Calculations on the loss of one H atom from adsorbed CH<sub>3</sub>C(O)<sub>2</sub>CHC(CH)O to the Ru(10-15) surface, leaving CH<sub>3</sub>C(O)<sub>2</sub>CC(CH)O* and H* with optB88-vdW//rev-vdW-DF2 (remark: not checked against measurements) yield a reaction energy with each species adsorbed separately of -0.25 eV. With PBE0-D3(BJ), we obtain for gaseous In(iPrCp) a shortest In–C bond distance between the central atom and a ligand of 2.601 Å, a d<sub>max</sub>(In-C), center to ligand of 2.628 Å, an intrinsic atomic orbital charge on the central In of 0.34 e and a Bader charge of the central In atom of 0.53 e. Calculations on gaseous MoF(NH2)⁻ (quartet, anion of: amidofluoromolybdenum) with ωB97X-D3(BJ) (remark: a ground state's spin is unsure) yield an energy of zero-point vibrations of 0.694 eV, a lowest harmonic vibrational wavenumber of 71 cm^-1 and a highest harmonic frequency of 3612 cm^-1. Calculations on an N vacancy in a stack of orthorhombic Hf0.5Zr0.5O2 between TiN(111) electrodes with 5.6 more O per nm² (1.1 Å inside the electrode from interface 1, at a site bonded to 6 Ti, 6.3×10¹³ per cm²) with LAK (remark: one site in one model; the oxide holds a little charge at the Fermi level; only its sign was checked against measurements) yield a change in n-type Schottky barrier height, ΔSBH_n (positive with rising EWF) of 0.02 eV. With LAK on r2SCAN geometries, we obtain for an O atom (bonded to 3 Ga; 1.55 Å from the defect) at an O vacancy (charge 0; the missing O was bonded to 1 In and 2 Ga; nearest metals Ga at 1.6 Å, Ga at 1.8 Å, In at 2.2 Å, Ga at 3.2 Å and Ga at 3.5 Å) in amorphous indium-gallium oxide (1:2 In:Ga) (remark: such values missed their lab check; a learned potential made the glass) a ¹⁷O quadrupole coupling C_Q (eQV_zz/h) of 3.53 MHz. With r²SCAN, we obtain for an O atom (bonded to 2 In, 1 Ga and 1 Zn; 3.67 Å from the defect) at interstitial H (charge -1; as a hydroxyl; nearest metals Ga at 2.6 Å, Zn at 2.6 Å, Zn at 2.8 Å, In at 2.9 Å and In at 3.1 Å) in am-InGaZnO<sub>4</sub> (remark: such values missed their lab check; a learned potential made the glass; metals trap two of the electrons, and in HSE06 such forms are almost never as stable as charge +1) a ¹⁷O quadrupole coupling C_Q (eQV_zz/h) of 3.97 MHz and an electric-field-gradient (EFG) asymmetry η of 0.76. With one-shot HSE06 on r2SCAN+rVV10 orbitals and geometries, we obtain for free-standing wz-AlN(11-20) (bulk space group P6_3mc, thickness of 16 cation layers) (clean surface) (remark: not checked against measurements; the k-mesh can miss a band edge) an electron affinity from the bulk CBM, averaged over both surfaces of 1.19 eV. With ωB97M-V//ωB97X-D3(BJ), we obtain for gaseous Ga(OEt)2 (name: diethoxogallium) a Ga 4s character of the excess-electron orbital in the relaxed anion of 43 %, an O 2p character of the excess-electron orbital in the relaxed anion of 23 %, a Ga 4p character of the excess-electron orbital in the relaxed anion of 23 % and a root-mean-square orbital radius r<sub>rms</sub> of the excess electron (relaxed anion) of 1.9 Å. With transition-state theory on r2SCAN+rVV10, we obtain for tetrakis(dimethylamido)titanium adsorbed on a full inhibitor layer of bis(dimethylamino)dimethylsilane (bound by SiMe2(NMe2)2 + H* → SiC4H12N* + C2H7N; 2.0 per nm²), less one molecule per cell, on amorphous TiO<sub>2</sub> with 4.1 OH per 100 Å² of surface (cell footprint 1.46 nm², gas pressure set to 10 Pa) (remark: not checked against measurements; one patch of a glass that a learned potential made; with estimated vibrations) a base-10 logarithm of the equilibrium fractional coverage of the intact adsorbate at 250 °C, without reactions of -6.5. Calculations on ZrCp(NMe2)3 adsorbed on bare W(110) (molecular adsorption, coverage 0.88 nm⁻²) with r2SCAN+rVV10 (remark: this method missed its lab check) yield an E<sub>ads</sub> (negative for stable adsorption) of -3.86 eV. Calculations on the Σ3 (112) symmetric tilt grain boundary about the [1-10] axis in CsCl-type RuAl, with Zn substituting for Al (segregant areal density 1.15 nm^-2) with r2SCAN + Landauer transport (remark: this method missed its lab check on pure metals' clean boundaries; may not be converged) yield an increase in resistance-area product over the clean boundary of 0.021 fΩ m², a Sharvin-corrected specific resistance of 0.676 fΩ m², a ⟨R⟩, average electron reflection probability of 47.9 % and a Landauer conductance per unit cross-sectional area of 0.7093 ×10¹⁵ S/m². With optB86b-vdW, we obtain for a parallel-stacked BN bilayer with the top-layer anions directly above the bottom-layer cations (with +1% biaxial strain applied, stacking notation starts at the bottom, capitals mark anions) (remark: not checked against measurements) an electrostatic potential jump from the vacuum below to the vacuum above of 146.6 mV, an interlayer shear mode frequency in the rigid-layer approximation of 36.3 cm^-1, a rigid-layer breathing mode frequency of 87.9 cm^-1 and an average electrostatic potential at the top-layer atoms relative to the bottom-layer atoms of 142.2 mV. Calculations on the gas-phase dissociative ionization e⁻ + Mo(NtBu)2Cl2 → Mo(NtBu)Cl2⁺ + NtBu + 2 e⁻ with PBE0-D3(BJ)//ωB97X-D3(BJ) (remark: not checked against measurements; the double hybrid and the other functionals disagree) yield an E<sub>th</sub> (thermochemical, 0 K) of 12.12 eV. With r²SCAN, we obtain for the point defect Ru<sub>Zr</sub> in t-ZrO<sub>2</sub> a nearest-neighbour Ru–O distance, charge state +4 of 1.83 Å, an off-center distance of the Ru dopant, charge state +4 of 0.17 Å, a nearest-neighbour Ru–O distance, charge state -1 of 2.03 Å, an off-center distance of the Ru dopant, charge state -1 of 0.31 Å, a nearest-neighbour Ru–O distance, charge state -4 of 2.03 Å and an off-center distance of the Ru dopant, charge state -4 of 1.25 Å. With rev-vdW-DF2, we obtain for the fcc Ir(111) / one sheet of h-BN / fcc Ir(111) junction (listed from the bottom up, matched at 13:16:13 surface cells, strained by up to 1.2%, each crystal's close-packed rows turned from the last one's by 14° then 14°, the two leads twinned, taking the sheet's zigzag rows) (remark: the same calculation in r2SCAN missed its lab check; an idealized interface) a work of adhesion (between the h-BN and the upper Ir) of 0.47 J/m². With r2SCAN+rVV10, we obtain for the band of the O-H stretch of hydrogen-bonded OH bonded to two Hf (2 modes per cell) at the reacting site before the step O-H* + WF6 → O-WF5* + HF on hydroxylated monoclinic HfO<sub>2</sub>(-111) with terminal and bridging OH densities of 2.3 and 2.3 nm⁻² respectively (supercell cross-section 1.3 nm²) (remark: not checked against measurements) an integrated IR absorption intensity per cell, polarised along the surface normal of 75 km/mol.